Calculated properties

compound	system	theory	remark	result
α-cristobalite SiO2(101) surface with 4.9 single silanol groups/nm²	reaction O-SiI3* + NH3 → O-SiI2(NH2)* + HI (co-reactant's ligand exchange; following O-H* + SiI4 → O-SiI3* + HI; the grafted Si is bonded to one O of the surface), 1.63 nm² surface cell	HSE06-D3(BJ)//r2SCAN+rVV10 with a CCSD(T) cluster correction	not checked against measurements	adsorption energy before reaction (negative if bound) -0.65 eV; reaction energy (from the separated reactants to the separated products) -0.07 eV; reaction energy (from the separated reactants to the adsorbed products, before desorption) -0.48 eV; desorption energy of the gaseous product 0.41 eV
Si(111), with one F on each top Si atom	etch step Cl2(g) → Cl (on a further Si) + Cl (on a further Si), with the surface's Si-Si and Si-Si parted, and Si-F formed (the first reaction of Cl2 near the Si-Si back bond of (*Si)SiF3; once the site has reacted with 2 F2), 1.15 nm² cell	RPBE//r2SCAN+rVV10	not checked against measurements; an adsorbed atom starts beneath the surface	adsorption energy before reaction (negative if bound) 0.14 eV